Computed values

monoclinic As4MoTa3 [C2] | r²SCAN+SOC | density of states within about 0.2 eV of the Fermi level 0.442 states/eV per atom
tetragonal AuNiTi2 [P4mm], biaxially strained by -2.4% in the (100) plane | HSEsol | density of states within about 0.2 eV of the Fermi level 0.485 states/eV per atom | mean Fermi velocity 4.123 10⁵ m/s | energy relative to the unstrained cell 11.26 meV/atom | mean in-plane stress, positive in tension -5.152 GPa
cubic Gd3OSc [Pm-3m], under 6 GPa | HSE06 (remark: not the ground state) | density of states within about 0.2 eV of the Fermi level 0.832 states/eV per atom | spin polarisation near the Fermi level 8.41 % | largest spin moment on one atom 7.181 μB
hexagonal NbNiRh [P63/mmc] | LDA | density of states within about 0.2 eV of the Fermi level 0.566 states/eV per atom